Computed values

r2SCAN, with independent particles predicts that Fe2MnSn3 [Cmmm] has a film's extinction coefficient k at 248 nm of 2.42 and a film's refractive index n at 248 nm of 2.36.